Computed values

Q: What does r2SCAN give for P on Al's site in wurtzite AlN (P63mc) (net spin 1 μB at charge +1 and 0 μB at charge 0, in a metastable form at charge 0) (remark: one charge is never the lowest (negative U); such energies were too low in their lab check)?
A: The vertical photoionisation energy for electron release from charge state 0 is 3.93 eV and the vertical transition energy for radiative hole capture, initial charge state 0 is 0.97 eV.

Q: What does HSE06 (relaxed in HSE06) give for O at an interstitial site in amorphous In-Ga-Zn oxide (In:Ga:Zn = 2:3:1 at. ratio) (at a site where it rests at charge 0 as a peroxide ion, with O bonded to In at 2.11 Å, In at 2.17 Å, and O bonded to In at 2.12 Å, In at 2.12 Å, Fermi level at the conduction band minimum, against ½O2) (remark: a learned potential made the glass; not checked against measurements, and a related check on crystals missed; one site in one model; includes a lasting rearrangement of the glass)?
A: The formation energy at charge -2 is -1.39 eV.

Task: estimate the r2SCAN+rVV10 result for the reaction O-BEt2* + NH3 → O-BEt(NH2)* + C2H6 (co-reactant's ligand exchange; following O-H* + BEt3 → O-BEt2* + C2H6; the grafted B is bonded to one O of the surface) on α-cristobalite SiO2(101) slab with 4.9 single Si–OH groups per square nanometer of surface (1.63 nm² cell).
Answer: post-reaction bond distance R(B-N) of the newly formed bond 1.42 Å and post-reaction bond distance R(H-O) of the newly formed bond 0.98 Å

Task: estimate the LDA result for (Al_Mg)_1(Li_Mg)_1 in rock-salt MgO, 16-f.u. cell (lowest arrangement found, stress-free, space group I4/mmm, pseudocubic axes a ≤ b ≤ c, single domain at 0 K and fixed strain) (remark: the same calculation in r2SCAN+rVV10 missed its lab check; r2SCAN+rVV10 misses the rise in permittivity seen in real (Be,Mg)O films).
Answer: average static dielectric constant 10.1, static dielectric tensor component ε_aa 10.1, static dielectric constant along b 10.1 and static permittivity ε_c 10.1

Task: estimate the RPBE on r2SCAN geometries result for vanadium on the Mo site in MoN (Pnma) (remark: not checked against measurements; the perfect host can distort, which makes this less sure).
Answer: dissolution energy of V with elemental bulk V and Mo as reference states -1.25 eV

Q: What does DD-r2SCAN give for Ba(Hf)-v(O) in monoclinic HfO2 (on the O site with 3 Hf neighbours at a mean 2.08 Å, net spin 1 μB at charge -1 and 0 μB at charge -2) (remark: such values missed their lab check)?
A: The vertical photoionisation energy for electron release from charge state -2 is 1.85 eV.

Task: estimate the HSE06 result for Si on Hf's site next to Ta on Hf's site in HfZrO4 (Pc) (polar orthorhombic phase, Hf and Zr in alternate (001) planes, charge 0, spin 1/2, about C1 symmetry, nucleus: O with 2 Zr at 2.08 to 2.13 Å and 1 Ta at 2.14 Å, 2.14 Å from the atom with the most spin) (remark: this charge is never the stable one).
Answer: ¹⁷O A-tensor eigenvalue of smallest magnitude 4.84 MHz, ¹⁷O HFC principal value A_ii (second largest in magnitude) 6.26 MHz, ¹⁷O principal hyperfine coupling constant (largest in magnitude) -7.51 MHz and core contribution to the ¹⁷O Fermi contact term 1.79 MHz

Q: What does transition-state theory with Eckart tunneling on r2SCAN-D4//ωB97X-D3(BJ) give for the gas-phase abstraction by NH2 from the nickel complex Ni(tmeda)Cl2, yielding Ni(CH3N(CH3)CH2CHN(CH3)CH3)Cl2 and NH3 (tmeda: tetramethylethylenediamine) (remark: not checked against measurements; spin-contaminated)?
A: The log10 k at 100 °C (high-pressure limit, k in cm³ molecule⁻¹ s⁻¹) is -19.6, the log10 k at 200 °C (high-pressure limit, k in cm³ molecule⁻¹ s⁻¹) is -18.5, the log10 k at 300 °C (high-pressure limit, k in cm³ molecule⁻¹ s⁻¹) is -17.7 and the log10 k at 400 °C (high-pressure limit, k in cm³ molecule⁻¹ s⁻¹) is -17.1.